First-principles data

When CaLaRh2 (Fm-3m) is calculated with DFT-r2SCAN, the lightness in the CIE L*a*b* color space is 74, the a* is 1, the color parameter b* is 2 and the C* value in CIELAB color space is 2.

When CaY$_{2}$Ga$_{9}$ (P4/mmm) is calculated with DFT-r2SCAN, the lightness in the CIE L*a*b* color space is 90, the a* is -1, the color parameter b* is 1 and the C* value in CIELAB color space is 2.

When Ca3Ir4In7 (C2/m) is calculated with DFT-r2SCAN, the lightness in the CIE L*a*b* color space is 81, the a* is 0.00, the color parameter b* is 1 and the C* value in CIELAB color space is 1.

When Sc$_{8}$PSe$_{4}$S$_{3}$ (R$\bar{3}$m) is calculated with DFT-r2SCAN, the lightness in the CIE L*a*b* color space is 66, the a* is 12, the color parameter b* is 37 and the C* value in CIELAB color space is 38.